Calculated properties

Formula  System  Theory  Remark  Result
(111) facet of In2O3 in the bixbyite structure, hydroxylated to 3.4 bridging OH per nm²  surface O atom (bonded to In, and to Mo of the adsorbate; 0.8 Å above the adsorbate-free surface's top heavy atom) beside the adsorbed product of the step O-H* + MoO2Cl2 → O-MoO2Cl* + HCl, 0.56 nm⁻² coverage  r2SCAN ΔSCF on r2SCAN+rVV10 geometries  its lab check passed, but had no case like this; the product may have lower forms  initial-state contribution to the O 1s core-level shift relative to the substrate peak 1.88 eV
4H-SiC(0001) surface with one OH bonded to each topmost Si atom  O atom (in ClMoO2; bonded to Mo; accepting an H bond from O; one of 2 alike) of the adsorbed product of the step O-H* + MoO2Cl2 → O-MoO2Cl* + HCl, 1.02 nm⁻² coverage  r2SCAN ΔSCF on r2SCAN+rVV10 geometries  not checked against measurements; an idealized termination; the product may have lower forms  initial-state component of the O 1s binding energy shift with respect to O bound to Mo in gaseous MoO2Cl2 -1.55 eV
amorphous HfO2 on amorphous Al2O3  O atom (bonded to 4 Hf at 2.11 to 2.59 Å; 4.5 Å from the defect's centre; 3.4 Å into the amorphous HfO2 from the interface) at an O vacancy (charge +1; spin moment 1 μB; 4.1 Å into the amorphous HfO2 from the interface) in a stack  PBEsol ΔSCF on HSE06 geometries  atoms' shifts narrowly missed their lab check; one small model of the interface; includes a wider rearrangement of the stack  initial-state contribution to the O 1s core-level shift relative to the same atom without the defect 0.27 eV; final-state relaxation contribution to the O 1s BE shift vs. the same atom with no defect -0.08 eV
Si(111)–SiO2 interface  O atom (bonded to 2 Si at 1.63 to 1.66 Å with an angle of 140°; 3.9 Å from the defect's centre; 0.8 Å into the amorphous SiO2 from the interface) at a Si dangling bond (backed by three Si, a centre of the Pb family) (charge 0; spin moment 1 μB; 0.9 Å into the Si from the interface) in a stack  PBEsol ΔSCF on HSE06 geometries  atoms' shifts narrowly missed their lab check; one small model of the interface  O 1s binding energy shift due to initial-state effects, relative to the line averaged over the interior of the amorphous SiO2 before the defect is introduced 0.11 eV; O 1s binding energy shift arising from final-state effects, relative to the average line inside the amorphous SiO2 in the absence of the defect -1.18 eV
a-HfO2/a-InGa3Zn2O8 stack  O atom (bonded to 1 H at 0.97 Å, 1 Ga at 1.84 Å and 1 In at 2.19 Å; bonded to the added H; 2.3 Å into the amorphous InGa3Zn2O8 from the interface) at C on O's site with added H (charge +4; spin moment 1 μB; 1.0 Å into the amorphous InGa3Zn2O8 from the interface) in a stack  PBEsol ΔSCF on HSE06 geometries  atoms' shifts narrowly missed their lab check; one small model of the interface; includes a wider rearrangement of the stack; atoms move off their sites; a lower structure may be missing  O 1s binding energy shift due to initial-state effects, relative to the line averaged over the interior of the amorphous InGa3Zn2O8 before the defect is introduced 1.25 eV; O 1s binding energy shift arising from final-state effects, relative to the average line inside the amorphous InGa3Zn2O8 in the absence of the defect 0.79 eV
α-quartz SiO2(0001) with 9.7 geminal silanols per nm²  O atom (bonded to O and Si of the surface) of reacted atomic O (turned into HO2 (with OH from the slab, on Si)), coverage 0.70 per nm²  r2SCAN ΔSCF on r2SCAN+rVV10 geometries  its lab check passed, but had no case like this; other products may be lower  initial-state contribution to the O 1s core-level shift relative to the substrate peak 1.15 eV
bare amorphous InGaZnO4  O atom (bonded to Ru, and to Ga of the surface) of intact adsorbed RuO4, coverage 0.86 per nm²  r2SCAN ΔSCF on r2SCAN+rVV10 geometries  not checked against measurements; one small patch, and a learned potential made the glass  initial-state component of the O 1s binding energy shift with respect to O bound to Ru in gaseous RuO4 -0.22 eV
pristine (-111) facet of m-HfO2  surface O atom (bonded to Hf, and to Cl of the adsorbate; 1.2 Å above the adsorbate-free surface's top heavy atom) beside reacted ClF3 (split into ClF (on O) and 2 × F (on Hf)), 0.76 nm⁻² coverage  r2SCAN ΔSCF on r2SCAN+rVV10 geometries  its lab check passed, but had no case like this; other products may be lower  initial-state contribution to the O 1s core-level shift relative to the substrate peak 2.46 eV
bare TiN(100)  O atom (bonded to C and Si, and to Ti of the surface) of intact adsorbed SiMe3(OMe), coverage 0.86 per nm²  r2SCAN ΔSCF on r2SCAN+rVV10 geometries  not checked against measurements  initial-state part of the O 1s shift (relative to O bonded to C and Si in gaseous SiMe3(OMe), after adding the adsorbate-free surface's work function) 1.39 eV
adsorbate-free wurtzite-type ZnO(10-10)  O atom (in ClMoO2; bonded to Mo) of the adsorbed product of the step MoO2Cl2 → MoO2Cl* + Cl*, 0.75 nm⁻² coverage  r2SCAN ΔSCF on r2SCAN+rVV10 geometries  its lab check passed, but had no case like this; the product may have lower forms  initial-state contribution to the O 1s core-level shift relative to the substrate peak 1.25 eV
layer of (100)-oriented o-Hf0.5Zr0.5O2 with an amorphous SiO2 underlayer  O atom (bonded to 2 Hf at 2.06 to 2.11 Å and 1 Zr at 2.14 Å; 2.7 Å from the defect's centre; 5.7 Å into the orthorhombic Hf0.5Zr0.5O2 from the interface) at an O vacancy (charge +1; spin moment 1 μB; 3.0 Å into the orthorhombic Hf0.5Zr0.5O2 from the interface) in a stack  PBEsol ΔSCF on HSE06 geometries  atoms' shifts narrowly missed their lab check; one small model of the interface; the alloy is an ordered stand-in  initial-state part of the O 1s shift (relative to the mean line inside the orthorhombic Hf0.5Zr0.5O2 without the defect) 0.21 eV; core-hole screening contribution to the O 1s BE shift, referenced to the average over interior sites of defect-free o-Hf0.5Zr0.5O2 -0.12 eV
pristine RuAl (110) facet  O atom (bonded to C; one of 3 alike) of intact adsorbed Mo(CO)6, 1.00 nm⁻² coverage  r2SCAN ΔSCF on r2SCAN+rVV10 geometries  not checked against measurements; at best metastable, as a reacted form is lower  initial-state part of the O 1s shift (relative to O bonded to C in gaseous hexacarbonylmolybdenum, after adding the adsorbate-free surface's work function) -0.39 eV